Crystal & Symmetry & System & Method & Remark & Specific surface energy [J/m^2] & experiment \\
\hline
half-Heusler ScAuSn & F-43m & (110) surface, 6.8 Å film & PET-MAD-S 1.6 (machine-learned potential) & - & 1.40 & - \\
wurtzite indium monophosphide(11-20) & P6$_{3}$mc & 4.2 Å thick film & PBE & - & 0.43 & InP (F-43m): surface energy 0.86 J/m² ((110) face, fracture surface energy) \\
CuPt-ordered InGaP2 & R3m & (11-20) surface, 6.1 Å film & PBEsol & doubtful: it includes the strain energy of another functional's geometry & 0.78 & - \\
eta-AuSn$_{4}$(0 0 1) & Ccce & 13.1 Å thick film & PBE & - & 0.45 & - \\
PtNi$_{5}$(1 0 0) & Cmmm & 5.4 Å thick film & MEAM (force field) & - & 1.94 & - \\
magnesium telluride(10-10) & P6$_{3}$mc & 8.0 Å thick film & SevenNet-l3i5 (machine-learned potential) & - & 0.33 & - \\
titanium diantimonide(1 0 1) & I4/mcm & 4.3 Å thick film & PET-OMAD-S (machine-learned potential) & - & 1.01 & - \\
K$_{2}$PtC$_{2}$(11-20) & P-3m1 & 7.6 Å thick film & PET-OMat-S (machine-learned potential) & - & 0.32 & - \\